Task: estimate the HSE06 + spin-orbit coupling result for electrons in the conduction band of gallium niobate (GaNbO4) in No. 12.
Answer: Seebeck coefficient at 300 K (doping 1e+18 per cm³) -659 μV/K, Seebeck coefficient at 300 K (doping 1e+19 per cm³) -460 μV/K, Seebeck coefficient at 300 K (doping 1e+20 per cm³) -262 μV/K and Seebeck coefficient at 300 K (doping 1e+21 per cm³) -80 μV/K

Q: What does HSE06 give for valence-band holes in TmAgSi in No. 189?
A: The Seebeck coefficient at 300 K (doping 1e+18 per cm³) is -15 μV/K, the Seebeck coefficient at 300 K (doping 1e+19 per cm³) is -15 μV/K, the Seebeck coefficient at 300 K (doping 1e+20 per cm³) is -13 μV/K and the Seebeck coefficient at 300 K (doping 1e+21 per cm³) is 36 μV/K.